{"formula": "gallium zinc oxide (amorphous, 1 Ga per 1 Zn)", "case": "O atom (bonded to 1 Ga and 3 Zn; 2.75 Å from the defect) at interstitial H (charge -1; as a hydroxyl; nearest metals Ga at 2.2 Å, Ga at 2.4 Å, Zn at 2.4 Å, Zn at 2.6 Å and Zn at 2.7 Å)", "xc": "HSE06 on r²SCAN geometries", "remark": "such values missed their lab check; a learned potential made the glass; metals trap two of the electrons, and in HSE06 such forms are almost never as stable as charge +1; includes a lasting rearrangement of the glass", "¹⁷O QCC (C_Q) [MHz]": -2.71}
{"formula": "one P atom filling a single Sc vacancy in the top atomic layer of the Sc-terminated (010) facet of ScSi", "case": "axes c < a < b, P relaxes off the site", "xc": "r²SCAN+rVV10 on rescaled rev-vdW-DF2 geometries", "remark": "the same calculation in rev-vdW-DF2 missed its lab check on pure metals; run without spin, though it may be magnetic; metastable, as the impurity lies over 1 eV lower away from the site", "P-on-Sc defect formation energy E_f (chemical potentials: gas-phase PH3 − 3/2 H2 for P, elemental solid for Sc) [eV]": 1.71, "energy of the impurity at this site relative to the same kind of site 4.8 Å deep (negative means more stable here) [eV]": -1.27}